Calculated properties

## hexagonal CuSrP in P-6m2, neutral Cu-on-P antisite defect, supercell of 24 atoms
r2SCAN meta-GGA results
density of states within about 0.4 eV of the Fermi level: 0.320 states/eV per atom

## tetragonal RuTiBa2O6 in P4/mmm, neutral Ru vacancy, supercell of 40 atoms
r²SCAN-L results
density of states within about 0.4 eV of the Fermi level: 0.405 states/eV per atom